DFT results

compound; space group; case; method; result
CaNiMoO(PO4)2; Pnma; -; r²SCAN+U shifted to the HSE06 gap; "refractive index at 589 nm for light polarized along a 1.89; refractive index at 589 nm for light polarized along b 1.90; refractive index at 589 nm for light polarized along c 1.95"
Ca3Pd4Sn4; Immm; -; r²SCAN; "plasma frequency ω_p 4.55 eV; Fermi velocity v_F (rms) 6.32 ×10⁵ m/s; λ × ρ_0 15.6 ×10⁻¹⁶ Ω m²; plasma frequency along the direction where it is lowest 3.01 eV; maximum plasma energy ħω_p 5.47 eV; ρλ product along the best axis 11.8 ×10⁻¹⁶ Ω m²"
cubic IrAsSe; P213; 193Ir Mössbauer spectrum; r²SCAN; Ir isomer shift relative to Ir metal -0.46 mm/s
trigonal K2VS2F; P-3m1; -; r²SCAN; magnetisation μ_0M 0.19 T
Y2RhIr3P4; P-4m2; -; r²SCAN; "imaginary part of the interband dielectric function at 0.5 eV 39; imaginary part of the interband dielectric function at 0.75 eV 24; imaginary part of the interband dielectric function at 1 eV 20; imaginary part of the interband dielectric function at 1.25 eV 19; imaginary part of the interband dielectric function at 1.5 eV 16; imaginary part of the interband dielectric function at 2 eV 15"
cubic Zr4Rh2N; Fd-3m; -; r²SCAN; "reflectance at a wavelength of 450 nm 47 %; reflectance at a wavelength of 550 nm 45 %; reflectance at a wavelength of 633 nm 52 %; reflectance at a wavelength of 650 nm 53 %"
orthorhombic C17H14O3; Cmc21; -; r²SCAN+rVV10; V/N 8.8 Å³/atom
orthorhombic Ca2NiCuSn4; Amm2; -; r²SCAN; "imaginary part of the interband dielectric function at 0.5 eV 44; imaginary part of the interband dielectric function at 0.75 eV 31; imaginary part of the interband dielectric function at 1 eV 18; imaginary part of the interband dielectric function at 1.25 eV 18; imaginary part of the interband dielectric function at 1.5 eV 16; imaginary part of the interband dielectric function at 2 eV 15"
triclinic C13H14N2O3S; P-1; -; r²SCAN+rVV10 shifted to the HSE06 gap; "energy at which direct absorption first reaches 1 per micrometre 3.34 eV; calculated onset–gap separation (E_onset − E_gap) 0.01 eV; energy at which direct absorption first reaches 10 per micrometre 3.54 eV; optical absorption coefficient for vertical transitions at a wavelength of 589 nm 0.00 per μm; photovoltaic efficiency limit of a 0.5 μm film from direct optical transitions 2.0 %"
monoclinic AgAs3S5; C2/m; -; r²SCAN shifted to the HSE06 gap; "zero-frequency electronic refractive index 3.63; optical permittivity ε_opt 13.2; n(589 nm) 4.54; Δn (long-wavelength limit) 0.477; optical anisotropy Δn (589 nm) 1.597; energy at which direct absorption first reaches 1 per micrometre 1.02 eV"
monoclinic Na2ErSbTe4; P2/m; -; r²SCAN+rVV10; "electron effective mass along [010] 0.14 m0; effective mass m_n* for electrons 3° away from the a axis 0.28 m0; electron effective mass m_e* at 3° from the (001) normal 0.45 m0"
Mg2PtGa3; P63/mmc; -; r²SCAN; "abs(C_Q) for Ga 15.7 MHz; maximum gallium nuclear quadrupole resonance (NQR) frequency 8.10 MHz"
orthorhombic yttrium sesquiselenide; Fddd; -; r²SCAN+rVV10; "electron effective mass along [010] 0.34 m0; electron effective mass along [100] 0.46 m0; effective mass of electrons along the crystallographic c axis 0.49 m0"
triclinic (N2H6)(BF4)2; P-1; -; r²SCAN+rVV10; "occupation n_2p per B atom 0.8; centroid of the occupied B 2p PDOS (E_VBM = 0) -4.04 eV; occupation n_2p per N atom 3.7; centroid of the occupied N 2p PDOS (E_VBM = 0) -6.22 eV; occupation n_1s per H atom 0.4; centroid of the occupied H 1s PDOS (E_VBM = 0) -6.08 eV"
tetragonal Mg5Ga4Bi; P4/mmm; -; r²SCAN; "small-sphere absorption in water over the 400–700 nm range 12 μm²/μm³; small-sphere absorption in water over the 700–1350 nm range 0.58 μm²/μm³"
triclinic C17H13ClN4O; P-1; -; HSE06; "calculated smallest direct gap 2.77 eV; bandgap calculated with spin–orbit coupling (SOC) 2.73 eV"